monoclinic Cr₂GaKO₈ (#12) | r2SCAN | second-order elastic constant C44 20.0 GPa | second-order elastic constant C55 13.2 GPa | second-order elastic constant C66 27.0 GPa | second-order elastic constant C15 -9.3 GPa | second-order elastic constant C25 -3.6 GPa | second-order elastic constant C35 -3.4 GPa
La2SnBi6 (C2/m) | r2SCAN+rVV10 | second-order elastic constant C46 -6.5 GPa
monoclinic AlNi₅ (#12) | r2SCAN | second-order elastic constant C11 326 GPa | second-order elastic constant C12 178 GPa | second-order elastic constant C13 111 GPa | second-order elastic constant C22 278 GPa | second-order elastic constant C23 162 GPa | second-order elastic constant C33 334 GPa
cubic CdNi₄Dy (#216) | r2SCAN | second-order elastic constant C11 224 GPa | second-order elastic constant C12 110 GPa | second-order elastic constant C44 77.5 GPa
monoclinic Ti₅C₄O (#12) | r2SCAN | second-order elastic constant C46 2.7 GPa
triclinic CoCu₂AgF₈ (#1) | r2SCAN+U+rVV10 | second-order elastic constant C11 139 GPa | second-order elastic constant C12 55.7 GPa | second-order elastic constant C13 56.5 GPa | second-order elastic constant C22 111 GPa | second-order elastic constant C23 44.6 GPa | second-order elastic constant C33 109 GPa
monoclinic Ga₂Zn₆Mn (#12) | r2SCAN | second-order elastic constant C46 -2.0 GPa
Rh2CoGa (P4/mmm) | r2SCAN | second-order elastic constant C11 354 GPa | second-order elastic constant C12 120 GPa | second-order elastic constant C13 176 GPa | second-order elastic constant C33 291 GPa | second-order elastic constant C44 119 GPa | second-order elastic constant C66 49.0 GPa
triclinic C₁₂H₈CdN₂O₃S₂ (#2) | r2SCAN+rVV10 | second-order elastic constant C24 2.2 GPa | second-order elastic constant C25 0.5 GPa | second-order elastic constant C26 0.2 GPa | second-order elastic constant C34 -7.2 GPa | second-order elastic constant C35 1.4 GPa | second-order elastic constant C36 -0.2 GPa
triclinic C₁₀H₁₂O₁₄Y₂ (#2) | r2SCAN+rVV10 | second-order elastic constant C45 -5.1 GPa | second-order elastic constant C46 -1.6 GPa | second-order elastic constant C56 5.0 GPa
V4O7F5 (P1) | r2SCAN+U | second-order elastic constant C45 -4.6 GPa | second-order elastic constant C46 -2.8 GPa | second-order elastic constant C56 6.4 GPa
monoclinic Ni₂Zr₃Hf₂ (#12) | r2SCAN | second-order elastic constant C46 -8.8 GPa